Computed values

According to HSE, melt-quenched amorphous Al-Sc-Si-O (cation ratio Al:Sc:Si = 47:30:23) (remark: a learned potential made the glass) has a calculated gap with tail states of 5.448 eV.